Computed values

| Compound | Space group | System | Functional | Remark | Result |
|---|---|---|---|---|---|
| beta-GaN | - | (110) slab, 9.7 Å thin film | PET-OMat-S (machine-learned potential) | - | E_surf 1.7 J/m^2 |
| Cd3ZnTeS3 | R3m | - | PET-MAD-S 1.6+D3(BJ) (machine-learned potential) | - | GH 18.15 GPa; isotropic Young's modulus in the Voigt–Reuss–Hill (VRH) scheme 49.35 GPa; ω_max(Γ) of the simulation cell 283.1 cm^-1; formation energy referenced to the P-43m phases of Cd3ZnTe4 and Cd3ZnS4 34.81 meV atom⁻¹; Poisson's ratio from the Hill-averaged bulk and shear moduli 0.359; longitudinal sound speed in the polycrystalline material 4.031 km s⁻¹ |
| CrCoS2Br2 | - | 2D form | PBE | - | E_vac − E_VBM 5.8 eV |
| NaLiNb2O6 | R3 | neutral sodium-on-lithium antisite, 40-atom supercell, referenced to the pure elements | PBE | doubtful: it includes the strain energy of another functional's geometry | defect formation enthalpy ΔHf 0.6 eV |